Calculated properties

Compound  System  Functional  Remark  Stable defect charge at EF − EV = 0, with EV that of a-In2O3 [e]  Defect charge state with the Fermi level at the conduction band edge of amorphous In2O3 [e]
near-interfacial V_O defect with one S atom added, a-HfO2 on a-In2O3  at a depth of 0.6 Å in amorphous In2O3 from interface 1  DFT (r2SCAN)  one site in one model; shallow levels aren't counted; the passivant doesn't stay bonded at the defect; includes a wider rearrangement of the stack  4  0.00